First-principles data

Q: What does harmonic transition-state theory on RPBE//rev-vdW-DF2 give for *CH<sub>2</sub>N → *CH<sub>2</sub> + *N over Ru(10-11)?
A: The log₁₀ of the forward rate constant k<sub>f</sub> (s⁻¹) at 200 °C is 0.9, the log₁₀ of the forward rate constant k<sub>f</sub> (s⁻¹) at 300 °C is 3.1, the log₁₀ of the forward rate constant k<sub>f</sub> (s⁻¹) at 400 °C is 4.6 and the log10 of the backward rate constant in site⁻¹ s⁻¹ at 300 °C and unit coverages is -1.9.

Task: estimate the harmonic transition-state theory on RPBE//rev-vdW-DF2 result for the N<sub>2</sub>H<sub>4</sub>* + I* → NH<sub>2</sub>NH* + HI* step on the (110) surface of Mo.
Answer: base-10 logarithm of the per-site forward rate constant in s⁻¹ at 200 °C and unit coverages -6.8, base-10 logarithm of the per-site forward rate constant in s⁻¹ at 300 °C and unit coverages -3.2, base-10 logarithm of the per-site forward rate constant in s⁻¹ at 400 °C and unit coverages -0.7 and log10 of the backward rate constant in site⁻¹ s⁻¹ at 300 °C and unit coverages 6.4

Task: estimate the harmonic transition-state theory on r2SCAN+rVV10//rev-vdW-DF2 result for the reaction RhCl(CO)2* → Rh(CO)2* + Cl* on Rh(111) precovered with 6.0 Cl per nm² (1.01 nm² cell) (remark: the same calculation in rev-vdW-DF2 missed its lab check on clean surfaces' barriers; an adsorbed state may be short-lived; no saddle, and the path may rise further; the slab's lower magnetic state isn't used; may be too fast, as any rise to the separated fragments isn't counted).
Answer: log₁₀ of the forward rate constant k<sub>f</sub> (s⁻¹) at 200 °C -12.6, log₁₀ of the forward rate constant k<sub>f</sub> (s⁻¹) at 300 °C -8.2 and log₁₀ of the forward rate constant k<sub>f</sub> (s⁻¹) at 400 °C -5.1